Formula, Space group, System, Functional, Remark, Result
B2PAs, #122, under uniaxial strain of -3% in the [110] direction, r2SCAN+D3(BJ), -, "energy relative to the unstrained cell 13.62 meV/atom; uniaxial stress, positive in tension -11.96 GPa"
Sc2AlN3, #164, -1% (0001) biaxial strain, SCAN, -, "energy relative to the unstrained cell 3.954 meV/atom; mean in-plane stress, positive in tension -5.963 GPa"
KNaTa2O6, #225, -4.5% (001) biaxial strain, MACE-MPA-0 (machine-learned potential), -, "energy relative to the unstrained cell 83.89 meV/atom; mean in-plane stress, positive in tension -26.02 GPa"
Sr3PdAs4, #71, +1.2% (001) biaxial strain, MACE-MPA-0 (machine-learned potential), -, "energy relative to the unstrained cell 1.707 meV/atom; mean in-plane stress, positive in tension 0.819 GPa"
Au2Ge2BiSb, #6, under uniaxial strain of +0.5% in the [001] direction, DFT (PBEsol), "doubtful: the k-mesh, or the interpolation on it, may be too coarse", "energy relative to the unstrained cell 0.177 meV/atom; uniaxial stress, positive in tension 0.146 GPa"
CaIrO3-type magnesium metasilicate, -, under uniaxial strain of +1% in the [010] direction, r2SCAN+D4, -, "energy relative to the unstrained cell 1.047 meV/atom; uniaxial stress, positive in tension 4.151 GPa"
CsRbLa2O4, P-6m2, +1.5% biaxial strain in the (0001) plane, SevenNet-0 (machine-learned potential), -, "energy relative to the unstrained cell 4.745 meV/atom; mean in-plane stress, positive in tension 2.395 GPa"
Lu2PdAg, P4/mmm, +1% uniaxial strain along [110], MACE-MPA-0 (machine-learned potential), -, "energy relative to the unstrained cell 0.578 meV/atom; uniaxial stress, positive in tension 0.863 GPa"
t-hafnium oxide, -, under uniaxial strain of -1% in the [110] direction, PET-OMat-S (machine-learned potential), -, "energy relative to the unstrained cell 1.511 meV/atom; uniaxial stress, positive in tension -4.277 GPa"
Ti6O, #162, under uniaxial strain of +1.2% in the [0001] direction, GFN1-xTB (tight binding), -, "energy relative to the unstrained cell 1.657 meV/atom; uniaxial stress, positive in tension 2.062 GPa"
AuAg2, #12, -0.75% (001) biaxial strain, CHGNet 0.3.0 (machine-learned potential), -, "energy relative to the unstrained cell 0.481 meV/atom; mean in-plane stress, positive in tension -0.552 GPa"
Sn2TaNbO7, #8, "uniaxial [001] strain of +3%, laterally clamped", DFT (r2SCAN), -, "energy relative to the unstrained cell 4.206 meV/atom; uniaxial stress, positive in tension 3.056 GPa"
Sc2AlGaN4, #12, +1.2% (001) biaxial strain, DFT (PBEsol), -, "energy relative to the unstrained cell 3.316 meV/atom; mean in-plane stress, positive in tension 4.281 GPa"
NbMnRuIr, #216, +0.5% (111) biaxial strain, PET-OMat-S (machine-learned potential), -, "energy relative to the unstrained cell 1.063 meV/atom; mean in-plane stress, positive in tension 2.196 GPa"
GaAlP2, #160, +1.5% (0001) biaxial strain, DFT (r2SCAN), -, "energy relative to the unstrained cell 5.543 meV/atom; mean in-plane stress, positive in tension 2.950 GPa"
Pt3TeS5, #8, under uniaxial strain of -1.5% in the [010] direction, BEEF-vdW, doubtful: it relaxed to a cell whose proportions differ from the given one's by over 8%, "energy relative to the unstrained cell 1.857 meV/atom; uniaxial stress, positive in tension -1.725 GPa"